First-principles data

NdSbO<sub>4</sub> (P2<sub>1</sub>/c) / r2SCAN / average partial charge on neodymium by Bader partitioning: 2.27 e / average partial charge on antimony by Bader partitioning: 3.08 e / average partial charge on oxygen by Bader partitioning: -1.34 e
SiO<sub>2</sub> (P2<sub>1</sub>3) / r2SCAN / mean Bader atomic volume of silicon: 2.7 Å³ / mean Bader atomic volume of oxygen: 19.0 Å³
CaRhB<sub>4</sub> (Cmmm) / r2SCAN / imaginary dielectric function ε<sub>2</sub> (interband only) at 3 eV: 14 / imaginary dielectric function ε<sub>2</sub> (interband only) at 5 eV: 6.7
CsLaPdO<sub>3</sub> (C2/m) / r2SCAN / electron effective mass m*: 0.49 m_e
LiLu<sub>2</sub>IrO<sub>6</sub> (P2<sub>1</sub>/c), 193Ir Mössbauer resonance / r2SCAN / chemical isomer shift of Ir relative to iridium metal: 0.04 mm/s
ordered ScSe<sub>0.2</sub>S<sub>0.8</sub> (Immm) / r2SCAN / scandium 3d occupation number per atom: 2.0 / scandium 3d band centre (filled states only, Fermi level at zero): -3.57 eV / selenium 4p occupation number per atom: 4.7 / selenium 4p band centre (filled states only, Fermi level at zero): -5.34 eV / sulfur 3p occupation number per atom: 4.8 / sulfur 3p band centre (filled states only, Fermi level at zero): -5.69 eV
Ra2SbCl (R-3m) / r2SCAN+rVV10 / ab-plane effective electron mass: 0.45 m_e / effective mass of electrons along the crystallographic c axis: 0.40 m_e
C<sub>14</sub>H<sub>10</sub>Cl<sub>2</sub>N<sub>2</sub>O (P-1) / r2SCAN+rVV10 / valence-band separation E<sub>v1</sub> − E<sub>v2</sub>: 0.10 eV
Mg3Ni (Pnma) / r2SCAN / nickel 3d occupation number per atom: 9.2 / nickel 3d band centre (filled states only, Fermi level at zero): -1.50 eV
GdCoAl5 (P4/mmm) / r2SCAN / formation enthalpy: -0.44 eV/atom
Sr<sub>2</sub>Co<sub>2</sub>O<sub>5</sub> (C2) / r2SCAN+U / formation enthalpy: -2.05 eV/atom
VSbO<sub>5</sub> (C2/c) / r2SCAN / average partial charge on vanadium by Bader partitioning: 2.33 e / average partial charge on antimony by Bader partitioning: 3.18 e / average partial charge on oxygen by Bader partitioning: -1.10 e
YPd<sub>4</sub>Pt (C2/m) / r2SCAN / Fermi-level DOS including spin-orbit effects: 0.45 per eV per atom
Sr2Ca2Mn3TiO12 (Pm) / r2SCAN+U / stiffness coefficient c<sub>44</sub>: 122 GPa / stiffness coefficient c<sub>55</sub>: 115 GPa / stiffness coefficient c<sub>66</sub>: 118 GPa / stiffness coefficient c<sub>15</sub>: 3.9 GPa / stiffness coefficient c<sub>25</sub>: 2.6 GPa / stiffness coefficient c<sub>35</sub>: 1.0 GPa
VFe<sub>3</sub>As<sub>4</sub> (Pm) / r2SCAN / total magnetic moment per atom: 0.38 μB/atom
BaZnGaF<sub>7</sub> (P2<sub>1</sub>/c) / r2SCAN / bulk modulus K: 67 GPa
CaRuIrC<sub>2</sub> (I-4m2) / r2SCAN / g(E<sub>F</sub>): 0.38 per eV per atom
Rh<sub>3</sub>PtZn<sub>4</sub> (P4/mmm) / r2SCAN / imaginary dielectric function ε<sub>2</sub> (interband only) at 0.5 eV: 53 / imaginary dielectric function ε<sub>2</sub> (interband only) at 0.75 eV: 24 / imaginary dielectric function ε<sub>2</sub> (interband only) at 1 eV: 18 / imaginary dielectric function ε<sub>2</sub> (interband only) at 1.25 eV: 17 / imaginary dielectric function ε<sub>2</sub> (interband only) at 1.5 eV: 15 / imaginary dielectric function ε<sub>2</sub> (interband only) at 2 eV: 16
NaLi<sub>2</sub>Sc<sub>3</sub>S<sub>6</sub> (C2/m) / r2SCAN shifted to the HSE06 gap / photon energy at which the direct absorption coefficient reaches 1 μm⁻¹: 3.48 eV / calculated excess of the optical onset over the energy gap: 0.86 eV / photon energy at which the direct absorption coefficient reaches 10 μm⁻¹: 3.58 eV / α at 589 nm (direct transitions only): 0.00 per μm / ideal solar cell efficiency for a 0.5 μm thick absorber with direct absorption only: 1.1 %
Sr<sub>2</sub>TeAt<sub>2</sub> (P-3m1) / HSE06 / calculated minimum direct band gap: 3.71 eV / calculated band-gap energy (incl. SOC): 2.58 eV / calculated lowest direct bandgap including spin-orbit interaction: 3.01 eV
Zr<sub>3</sub>Ni<sub>2</sub>Ga<sub>6</sub> (Pmmn) / r2SCAN / V/N: 16.0 Å³ per atom
HfSn<sub>2</sub> (Cmcm) / r2SCAN / unscreened free-carrier plasma energy ħω_p: 3.56 eV / minimum principal-axis bare plasma energy ħω_p,min: 2.31 eV / lowest bulk plasmon energy: 15.07 eV / solar absorptance α<sub>s</sub> (opaque): 42 % / luminous transmittance of a 10 nm thick film: 17 % / hyperbolic spectral bandwidth Δ(ħω): 0.00 eV
Y<sub>4</sub>SnAsSe<sub>2</sub> (P2/m) / r2SCAN+rVV10 / Fermi-level DOS including spin-orbit effects: 0.24 per eV per atom
Sr<sub>2</sub>IrPdIn<sub>4</sub> (Amm2) / r2SCAN / ρλ figure of merit along the worst transport axis: 27.3 ×10⁻¹⁶ Ω m²
Eu<sub>2</sub>ZnP<sub>2</sub> (Cmc2<sub>1</sub>) / r2SCAN / ρλ figure of merit along the worst transport axis: 418 ×10⁻¹⁶ Ω m² / transport spin polarization: 96 %
Rb<sub>3</sub>U<sub>3</sub>Ge<sub>2</sub>O<sub>13</sub> (P-62c) / HSE06 / calculated energy gap: 3.85 eV
LaHfPd<sub>4</sub>Al<sub>2</sub> (P-6m2) / r2SCAN / palladium 4d occupation number per atom: 9.2 / palladium 4d band centre (filled states only, Fermi level at zero): -3.76 eV / aluminum 3p occupation number per atom: 2.2 / aluminum 3p band centre (filled states only, Fermi level at zero): -3.01 eV
FePt<sub>6</sub>Sn (P4/mmm) / r2SCAN / Drude plasma energy ħΩ_p: 2.99 eV / rms Fermi velocity ⟨v_F²⟩^(1/2): 3.30 ×10⁵ m/s / electrical resistivity times electron MFP: 19.7 ×10⁻¹⁶ Ω m² / min. plasma freq.: 2.88 eV / Drude plasma energy (maximum over directions): 3.04 eV / product of resistivity and electron mean free path along the most favourable axis: 18.9 ×10⁻¹⁶ Ω m²
Zn<sub>2</sub>Ga (I4/mmm) / r2SCAN / σ<sub>abs</sub>/V for a small spherical nanoparticle in water at λ = 400–700 nm: 5.4 μm²/μm³ / σ<sub>abs</sub>/V for a small spherical nanoparticle in water at λ = 700–1350 nm: 2.6 μm²/μm³
BaCrP<sub>2</sub>O<sub>7</sub> (P-1) / r2SCAN+U / largest on-site spin moment (sphere-integrated): 3.13 μB
rhombohedral BN / r2SCAN+rVV10 / formation enthalpy: -1.41 eV/atom; vs experimental value: formation enthalpy -247.6 kJ/mol (r-BN (rhombohedral), 298 K, derived from measured w-BN to r-BN transformation enthalpy, transformation enthalpy calorimetry)
Ba<sub>2</sub>OF<sub>2</sub> (Ibam) / HSE06 / calculated minimum direct band gap: 4.83 eV / calculated band-gap energy (incl. SOC): 4.83 eV